(001)-oriented GeSi2 surface (C2/m), 11.5 Å film, hydrogen-capped / PBE / calculated VBM–CBM gap 0.9 eV
Sn2CdNi, (10-10)-oriented film, about 7 Å thick (on the ordered crystal's own axes) / LDA / calculated VBM–CBM gap 0.0 eV
α-cesium lead bromide / HSE06@PBE / calculated VBM–CBM gap 2.2 eV
Li2TiSiO5 (P4/nmm) / LDA / calculated VBM–CBM gap 3.3 eV